First-principles data

cubic ZrAu2Ga (Fm-3m, No. 225) was studied in PBEsol+SOC, where its formation energy per atom equals -0.49 eV per atom.

orthorhombic CdHg2Te3 (F222, No. 22) was studied in OFR2 (remark: doubtful: it includes the strain energy of another functional's geometry), where its formation energy per atom equals -0.07 eV per atom.

Within r²SCAN-L, tetragonal Pt4Ni4Ga (I4/mmm, No. 139) (remark: doubtful: it includes the strain energy of another functional's geometry) is found to have a formation energy per atom of -0.21 eV per atom.

rhombohedral AgSnCl3 (R-3, No. 148) was studied in PET-OMat-S (machine-learned potential), where its formation energy per atom equals -0.94 eV per atom.

orthorhombic In4Ga4As5Sb3 (Amm2, No. 38) was studied in r²SCAN+rVV10, where its formation energy per atom equals -0.28 eV per atom.

Within PET-OMat-S (machine-learned potential), hexagonal Zr3Ta3NiGe2 (P-62m, No. 189) is found to have a formation energy per atom of -0.32 eV per atom.

rhombohedral MgHg3SeTe3 (R3m, No. 160) was studied in WC (remark: doubtful: it includes the strain energy of another functional's geometry), where its formation energy per atom equals -0.33 eV per atom.

monoclinic BaPb2Zr3O9 (C2, No. 5) was studied in optB86b-vdW (remark: doubtful: it includes the strain energy of another functional's geometry), where its formation energy per atom equals -3.01 eV per atom.

Within HSE06+D3(BJ), monoclinic Zr2Pt3Se10 (C2/m, No. 12) (remark: doubtful: it includes the strain energy of another functional's geometry) is found to have a formation energy per atom of -0.85 eV per atom.

Within TM, rhombohedral NaCd4P3 (R-3m, No. 166) (remark: doubtful: it includes the strain energy of another functional's geometry) is found to have a formation energy per atom of -0.11 eV per atom.

tetragonal AgCuTl2Cl6 (I4/mmm, No. 139) was studied in optPBE-vdW (remark: doubtful: it includes the strain energy of another functional's geometry), where its formation energy per atom equals -0.90 eV per atom.

monoclinic Al2S3 (C2/m, No. 12) was studied in MACE-MPA-0+D3(BJ) (machine-learned potential), where its formation energy per atom equals -1.16 eV per atom. In the lab, Al2S3 (P61) shows a formation enthalpy of -724 kJ/mol (single crystal, 298 K).

Within HSE06, monoclinic Mn2Pd3AgAu5 (Cm, No. 8) (remark: doubtful: it includes the strain energy of another functional's geometry) is found to have a formation energy per atom of -0.33 eV per atom.

A two-dimensional (2D) nanosheet of monoclinic Hf2TiSe4Te2 (C2/m, No. 12) (1 layer) was studied in MS0 (remark: doubtful: it includes the strain energy of another functional's geometry), where its formation energy per atom equals -1.11 eV per atom.

Within PBEsol+D3, tetragonal Rb2InBr5 (P4/mmm, No. 123) is found to have a formation energy per atom of -1.74 eV per atom.

Within BEEF-vdW, orthorhombic HfB (Cmcm, No. 63) (remark: doubtful: it includes the strain energy of another functional's geometry) is found to have a formation energy per atom of -0.73 eV per atom. Experimentally, HfB (phase not stated) has a formation enthalpy of -47 kcal/mol, or -1.02 eV/atom (298 K).